Calculated properties

Crystal  Symmetry  Method  Remark  Energy of formation [eV/atom]
PdPtSi4  Fdd2  rev-vdW-DF2  doubtful: it includes the strain energy of another functional's geometry  -0.29
AuAgS4  P2/c  r2SCAN meta-GGA  -  -0.09